{"compound": "amorphous InGaZnO4 (cooled at 270 K/ps)", "system": "Zn atom (bonded to 6 O; 3.65 Å from the defect) at interstitial H (charge -1; as H on metal; nearest metals Zn at 1.7 Å, In at 1.9 Å, Zn at 2.6 Å, Ga at 2.8 Å and Ga at 3.0 Å)", "method": "r2SCAN", "remark": "such values missed their lab check; a learned potential made the glass; usually not the lowest form at this charge", "quadrupole coupling C_Q of ⁶⁷Zn [MHz]": -23.2, "field-gradient asymmetry η": 0.05}
{"compound": "a-In–Ga–Zn–O with cation ratio In:Ga:Zn = 1:1:4", "system": "Zn atom (bonded to 4 O; 3.95 Å from the defect) at interstitial H (charge -1; as H on metal; nearest metals Zn at 1.7 Å, In at 1.9 Å, Zn at 2.5 Å, In at 2.9 Å and Zn at 3.2 Å)", "method": "LAK on r2SCAN geometries", "remark": "such values missed their lab check; a learned potential made the glass; usually not the lowest form at this charge", "quadrupole coupling C_Q of ⁶⁷Zn [MHz]": 22.9}
{"compound": "a-Ga-Zn-O (cation ratio Ga:Zn = 2:1)", "system": "Zn atom (bonded to 4 O; 3.95 Å from the defect) at interstitial H (charge -1; as H on metal; nearest metals Zn at 1.6 Å, Zn at 1.7 Å, Zn at 2.4 Å, Zn at 2.8 Å and Ga at 3.5 Å)", "method": "HSE06 on r2SCAN geometries", "remark": "such values missed their lab check; a learned potential made the glass; usually not the lowest form at this charge; includes a lasting rearrangement of the glass", "quadrupole coupling C_Q of ⁶⁷Zn [MHz]": 27.3}
{"compound": "a-In–Ga–Zn–O with cation ratio In:Ga:Zn = 2:1:2", "system": "Zn atom (bonded to 5 O; 3.84 Å from the defect) at an O vacancy holding one H (charge +1; as H on metal; the missing O was bonded to 1 In, 1 Ga and 1 Zn; nearest metals Ga at 1.8 Å, Zn at 1.9 Å, In at 2.2 Å, In at 3.5 Å and Ga at 3.5 Å)", "method": "HSE06 on r2SCAN geometries", "remark": "such values missed their lab check; a learned potential made the glass", "quadrupole coupling C_Q of ⁶⁷Zn [MHz]": 6.7}
{"compound": "amorphous Ga-Zn oxide (Ga:Zn = 1:1)", "system": "Zn atom (bonded to 4 O; 2.59 Å from the defect) at interstitial H (charge -1; as a hydroxyl; nearest metals Ga at 2.5 Å, Ga at 2.5 Å, Zn at 2.5 Å, Zn at 2.6 Å and Zn at 2.8 Å)", "method": "HSE06 on r2SCAN geometries", "remark": "such values missed their lab check; a learned potential made the glass; metals trap two of the electrons, and in HSE06 such forms are almost never as stable as charge +1", "quadrupole coupling C_Q of ⁶⁷Zn [MHz]": 24.8}
{"compound": "amorphous Ga-Zn oxide (Ga:Zn = 1:2)", "system": "Zn atom (bonded to 3 O; to 4 O without the defect; 2.49 Å from the defect) at an O vacancy (charge +2; the missing O was bonded to 1 Ga and 2 Zn; nearest metals Zn at 2.5 Å, Zn at 2.5 Å, Ga at 2.9 Å, Ga at 3.1 Å and Ga at 3.4 Å)", "method": "HSE06 on r2SCAN geometries", "remark": "such values missed their lab check; a learned potential made the glass; includes a lasting rearrangement of the glass", "quadrupole coupling C_Q of ⁶⁷Zn [MHz]": 43.4}
{"compound": "a-In-Zn-O (cation ratio In:Zn = 1:3)", "system": "Zn atom (bonded to 4 O at 1.93 to 2.06 Å), defect-free, quenched sample 3", "method": "r2SCAN with semicore states", "remark": "such values missed their lab check; a learned potential made the glass", "quadrupole coupling C_Q of ⁶⁷Zn [MHz]": -14.6}
{"compound": "a-In–Ga–Zn–O with cation ratio In:Ga:Zn = 4:2:3", "system": "Zn atom (bonded to 5 O; to 4 O without the defect; 3.52 Å from the defect) at an O vacancy (charge +2; the missing O was bonded to 2 In, 1 Ga and 1 Zn; nearest metals Zn at 1.8 Å, Ga at 2.5 Å, In at 2.6 Å, In at 2.7 Å and Zn at 3.5 Å)", "method": "LAK on r2SCAN geometries", "remark": "such values missed their lab check; a learned potential made the glass; the structure isn't a minimum in HSE06", "quadrupole coupling C_Q of ⁶⁷Zn [MHz]": 5.1}
{"compound": "amorphous In-Ga-Zn oxide (In:Ga:Zn = 5:1:6)", "system": "Zn atom (bonded to 3 O; to 4 O without the defect; 3.19 Å from the defect) at an O vacancy (charge +2; the missing O was bonded to 1 In, 1 Ga and 1 Zn; nearest metals Zn at 2.4 Å, Ga at 2.7 Å, In at 2.8 Å, Zn at 3.2 Å and Zn at 3.3 Å)", "method": "HSE06 on r2SCAN geometries", "remark": "such values missed their lab check; a learned potential made the glass", "quadrupole coupling C_Q of ⁶⁷Zn [MHz]": 57.2}
{"compound": "amorphous In-Zn oxide (In:Zn = 1:1)", "system": "Zn atom (bonded to 4 O at 1.96 to 2.06 Å), defect-free, quenched sample 4", "method": "r2SCAN with semicore states", "remark": "such values missed their lab check; a learned potential made the glass", "quadrupole coupling C_Q of ⁶⁷Zn [MHz]": 37.2}
{"compound": "a-In–Ga–Zn–O with cation ratio In:Ga:Zn = 1:1:2", "system": "Zn atom (bonded to 4 O; 3.79 Å from the defect) at interstitial H (charge -1; as a hydroxyl; nearest metals Zn at 2.5 Å, Zn at 2.6 Å, Ga at 2.9 Å, In at 3.4 Å and Ga at 3.5 Å)", "method": "r2SCAN", "remark": "such values missed their lab check; a learned potential made the glass; metals trap two of the electrons, and in HSE06 such forms are almost never as stable as charge +1", "quadrupole coupling C_Q of ⁶⁷Zn [MHz]": -23.7, "field-gradient asymmetry η": 0.14}
{"compound": "a-In–Ga–Zn–O with cation ratio In:Ga:Zn = 1:3:6", "system": "Zn atom (bonded to 4 O; 3.50 Å from the defect) at interstitial H (charge -1; as H on metal; nearest metals Zn at 1.6 Å, Zn at 1.7 Å, Zn at 2.7 Å, Zn at 3.0 Å and Zn at 3.0 Å)", "method": "LAK on r2SCAN geometries", "remark": "such values missed their lab check; a learned potential made the glass; usually not the lowest form at this charge", "quadrupole coupling C_Q of ⁶⁷Zn [MHz]": 38.1}
{"compound": "amorphous In-Ga-Zn oxide (In:Ga:Zn = 4:1:1)", "system": "Zn atom (bonded to 4 O and 1 H; to 4 O without the defect; 2.24 Å from the defect) at interstitial H (charge -1; as H on metal; nearest metals In at 1.8 Å, In at 2.1 Å, Zn at 2.2 Å, Zn at 2.8 Å and Ga at 3.0 Å)", "method": "r2SCAN", "remark": "such values missed their lab check; a learned potential made the glass; the structure isn't a minimum in HSE06; usually not the lowest form at this charge; the sign means little, as η is near 1", "quadrupole coupling C_Q of ⁶⁷Zn [MHz]": -25.7, "field-gradient asymmetry η": 0.96}
{"compound": "a-In-Zn-O (cation ratio In:Zn = 1:2)", "system": "Zn atom (bonded to 4 O; 3.44 Å from the defect) at an O vacancy holding two H (charge +2; as one H on metal and a hydroxyl; the missing O was bonded to 2 In and 2 Zn; nearest metals Zn at 1.9 Å, In at 2.0 Å, In at 2.3 Å, Zn at 3.0 Å and Zn at 3.5 Å)", "method": "LAK on r2SCAN geometries", "remark": "such values missed their lab check; a learned potential made the glass; the sign means little, as η is near 1", "quadrupole coupling C_Q of ⁶⁷Zn [MHz]": -7.3}
{"compound": "a-In–Ga–Zn–O with cation ratio In:Ga:Zn = 3:1:1", "system": "Zn atom (bonded to 4 O; 3.70 Å from the defect) at interstitial H (charge +1; as a hydroxyl; nearest metals Zn at 2.4 Å, Zn at 2.4 Å, In at 2.6 Å, Zn at 2.8 Å and Zn at 2.9 Å)", "method": "HSE06 on r2SCAN geometries", "remark": "such values missed their lab check; a learned potential made the glass", "quadrupole coupling C_Q of ⁶⁷Zn [MHz]": -16.9}
{"compound": "amorphous In-Ga-Zn oxide (In:Ga:Zn = 1:3:2)", "system": "Zn atom (bonded to 4 O at 1.91 to 2.02 Å), defect-free, quenched sample 4", "method": "HSE06 on r2SCAN geometries", "remark": "such values missed their lab check; a learned potential made the glass", "quadrupole coupling C_Q of ⁶⁷Zn [MHz]": -22.7}